Crystal  Space group  Functional  Result  expt.
ScIn3GaN5  R3m  HSE06  calculated bandgap energy 1.32 eV  -
GaHf<sub>4</sub>C<sub>2</sub>Se  P-6m2, No. 187  PBEsol  incompressibility 159 GPa  -
Pt<sub>2</sub>ScSi<sub>2</sub>  C2/m, No. 12  r²SCAN  average volume per atom 16.5 Å3/atom  -
Ti2P  P-62m  HISS  calculated bandgap energy 0.00 eV  -
ReRhCoSi  F-43m  r²SCAN  enthalpy of formation 0.12 eV per atom  -
InB<sub>4</sub>NP<sub>4</sub>  R3m, No. 160  HSE06  average volume per atom 12.4 Å3/atom  -
kesterite-type SnZnCu<sub>2</sub>S<sub>4</sub>  -  PBEsol  minimum optical phonon frequency ω<sub>min</sub> at the Γ point (imaginary modes negative) 76.97 cm⁻¹; average lattice thermal conductivity at 300 K 12.46 W/mK; 300 K lattice thermal conductivity (LTC) transverse to the c axis 12.47 W/mK; c-axis phonon thermal conductivity κ<sub>ph</sub> at T = 300 K 12.44 W/mK; isotropic average of the lattice thermal conductivity tensor at 300 K in the absence of isotopic disorder 12.71 W/mK  thermal conductivity 4.72 W/(m K) (300 K)
LaCoGa3  I4mm  PET-OMat-S (machine-learned potential)  incompressibility 76 GPa  -